Calculated properties

Compound; Space group; System; Theory; Remark; Work function [eV]
ScZrIn; -; (100)-cut slab, about 8 Å thick, with Pb for the outermost In; DFT-LDA; -; 3.5
Ti2NiAl; I4/mmm; (100) surface, 10.3 Å film; HSEsol; -; 4.1
Ti3Cu2Al4; C2/m; (001) surface, 13.5 Å film; r²SCAN+rVV10; -; 4.3
Ca2Zn3Al; P63/mmc; (10-10) surface, 4.8 Å film; HSE06 hybrid DFT; -; 2.9
V4CrMn3; P4/mmm; (110) surface, 4.0 Å film; r2SCAN meta-GGA; -; 4.7
HfTaSi; P4/nmm; (100) surface, 5.7 Å film; r²SCAN+SOC; -; 4.2
YAu4; C2/m; (100) surface, 10.0 Å film; DFT-LDA; -; 4.8
Ti2Sn; Pnma; (001) surface, 4.3 Å film; DFT (PBEsol); -; 4.1
YHf4Co5; P4/mmm; (101) surface, 9.2 Å film; DFT (PBEsol); -; 3.9
LaRhAgGa2; P4/nmm; (100) surface, 6.5 Å film; r²SCAN+D3(BJ)-ATM+SOC; -; 3.7
Nb2WS4Se2; -; Sb substituting for Se in a sheet, 1 in 8; r2SCAN meta-GGA; doubtful; 5.9
Sn4Bi2P; R-3m; (10-11) surface, 11.0 Å film; r²SCAN+rVV10; -; 4.2